Calculated properties

| crystal | symmetry | system | functional | remark | result |
|---|---|---|---|---|---|
| GaB7N4P4 | Pmm2 | - | rev-vdW-DF2 | - | a 5.906 Å; length of lattice vector b 6.705 Å; length of lattice vector c 5.136 Å; mass per unit volume 2.656 g/cm³; mean NN distance 1.601 Å |
| FeMn | P4/mmm | ε_[001] = +1.6%, uniaxial | DFT-PBEsol | doubtful | a 2.410 Å; length of lattice vector c 3.489 Å; mass per unit volume 9.079 g/cm³; mean NN distance 2.410 Å; minimum first-shell coordination distance d_min of Fe 2.410 Å; maximum first-shell bond length around iron 2.439 Å |
| Sn2Cd3Pt3 | Pm | -2% (001) biaxial strain | DFT-PBEsol | - | a 5.588 Å; length of lattice vector b 4.234 Å; length of lattice vector c 6.475 Å; mass per unit volume 12.59 g/cm³; mean NN distance 2.699 Å; minimum first-shell coordination distance d_min of Pt 2.628 Å |
| K2Fe2O3F2 | C2/m | - | PBE+U | - | a 11.99 Å; length of lattice vector b 8.579 Å; length of lattice vector c 6.349 Å; conventional unit-cell parameter β 91.90 deg |
| Mg2Br3I | P3m1 | - | PBE+D3(BJ) | - | a 3.903 Å; length of lattice vector c 12.78 Å; mass per unit volume 4.090 g/cm³; mean NN distance 2.721 Å; minimum first-shell coordination distance d_min of I 2.859 Å; maximum first-shell bond length around iodine 2.859 Å |
| SnGe13 | Cm | - | DFT-PBE | - | a 17.94 Å; length of lattice vector b 4.129 Å; length of lattice vector c 10.09 Å; mass per unit volume 5.091 g/cm³; mean NN distance 2.506 Å; conventional unit-cell parameter β 111.9 deg |
| ordered HfSn0.5Ge0.5O4 | Immm | pressurized to 7.5 GPa | DFT-PBEsol | - | a 6.204 Å; length of lattice vector b 6.582 Å; length of lattice vector c 6.628 Å; mass per unit volume 8.298 g/cm³; mean NN distance 1.951 Å; minimum first-shell coordination distance d_min of Sn 1.987 Å |
| ordered PbS0.25Se0.5Te0.25 | Cm | +1.5% (100) biaxial strain | DFT-PBEsol | - | a 14.17 Å; length of lattice vector b 4.405 Å; length of lattice vector c 7.617 Å; mass per unit volume 8.137 g/cm³; mean NN distance 3.035 Å; minimum first-shell coordination distance d_min of Se 3.053 Å |